Calculations on Fe4Co6NiPd5 in P-1, #2 with EAM (force field) yield a bulk modulus B of 171 GPa. With HSE06, we obtain for a (10-10)-oriented surface of BaZrPd2Sb2 in P-3m1, #164 (11.8 Å thick film) (remark: doubtful: it includes the strain energy of another functional's geometry) a surface energy per unit area of 0.97 J m⁻².